With MACE-MPA-0 (machine-learned potential), we obtain for a neutral Mn vacancy (next to 1 As, 4 Cu and 4 Sb) in Cu2Mn2AsSb (P4mm) (24-atom cell, from the pure elements) (remark: not the ground state) an E_form of -0.59 eV.
With SevenNet-l3i5 (machine-learned potential), we obtain for a neutral C vacancy in Hf4CN3 (Cmmm) (32-atom cell, from the pure elements) an E_form of 2.15 eV.
With WC, we obtain for a neutral Cu interstitial in Pb5S4Se (C2/m) (30-atom cell, from the pure elements) (remark: doubtful: it includes the strain energy of another functional's geometry) an E_form of 1.66 eV.
Calculations on neutral Li in an interstitial position in Ga₂S₂Te (No. 109) (30-atom cell, from the pure elements) with PBE+D3(BJ) yield an E_form of -0.34 eV.
With DFT-PBE, we obtain for a neutral Ge vacancy (site 5 of 8) in SiGe (P21) (32-atom cell, Ge-rich) (remark: doubtful) an E_form of 2.65 eV.
Calculations on neutral H in an interstitial position in Al₂AsGa₃P₄ (No. 8) (30-atom cell, from the pure elements) with PET-OMat-S (machine-learned potential) yield an E_form of 1.27 eV.
With DFT-PBEsol, we obtain for neutral Al on the In site (site 1 of 2) in AlIn₂N₅Sc₂ (No. 160) (40-atom cell, from the pure elements) an E_form of -2.27 eV.
Calculations on a neutral Tl-on-Ga antisite in ZnTlGaO4 (R3m) (28-atom cell, from the pure elements) with DFT-PBE yield an E_form of 3.56 eV.
Calculations on the neutral Ge self-interstitial in CGe₂Sn₃ (No. 156) (24-atom cell, from the pure elements) with PET-OMat-S (machine-learned potential) yield an E_form of 1.08 eV.
With DFT-PBE, we obtain for the neutral Ge vacancy (site 3 of 4) in ordered Sn₀.₃₇₅Si₀.₁₂₅Ge₀.₅ (No. 156) (32-atom cell, from the pure elements) (remark: doubtful: it includes the strain energy of another functional's geometry) an E_form of 1.15 eV.
With DFT-PBE, we obtain for the neutral P vacancy (site 2 of 2) in Ga₃In₃P₂Sb₄ (No. 3) (24-atom cell, from the pure elements) (remark: doubtful) an E_form of 1.53 eV.
Calculations on a neutral O interstitial in rhodochrosite (MnCO3) (R-3c) (40-atom cell, from the pure elements) with DFT-PBE yield an E_form of 2.47 eV.